Simulation summary

Crystal & System & Method & Remark & Mean chlorine–titanium ICOHP for newly added chlorine bonded to 4 strontium and 1 titanium [eV] & avg. Cl–Ti ICOBI, added Cl coordinated by 4 Sr and 1 Ti atoms & Cl–Sr ICOHP averaged over added Cl coordinated to 4 Sr and 1 Ti [eV] & Mean ICOBI(Cl–Sr) bond order, added Cl bonded to 4 Sr and 1 Ti \\
\hline
SrO-terminated (001) face of tetragonal SrTiO3, bare to begin with, after each of 2.5 O per nm² is replaced by 2 Cl & 1.21 nm² surface cell & r²SCAN+rVV10 & a rebuilt layer, which a real surface needn't reach; from a provisional projection & -1.12 & 0.17 & -0.67 & 0.09 \\